Calculated properties

A sheet of HfZrS4 was studied in SCAN, where its ionization energy equals 6.7 eV.
Within HSE06@PBE, an isolated sheet of Pb2SSe (remark: doubtful: the k-points may have missed a band edge, or a crossing of bands) is found to have an ionization energy of 4.7 eV.
Within DFT-PBEsol, an isolated sheet of Hf2ZrSnS8 is found to have an ionization energy of 6.5 eV.
An isolated sheet of Bi6SSe2Te6 was studied in hybrid DFT (HSE06) (remark: doubtful), where its ionization energy equals 5.8 eV.
Within HSE06@PBE, a sheet of SnBiInTe4 (-0.75% biaxial strain in its plane) (remark: doubtful: the step to a band edge, which was taken from another method's bands, may not hold here) is found to have an ionization energy of 4.9 eV.
Within DFT (r2SCAN), an isolated sheet of CrSBr (+2.4% uniaxial strain in its plane, at right angles to a shortest lattice vector, other dimensions held) is found to have an ionization energy of 6.7 eV.
Within DFT-PBE, an isolated sheet of PtS2 is found to have an ionization energy of 6.4 eV.
An isolated sheet of ScTeCl (-1% uniaxial strain along a shortest lattice vector) was studied in PW91, where its ionization energy equals 7.0 eV.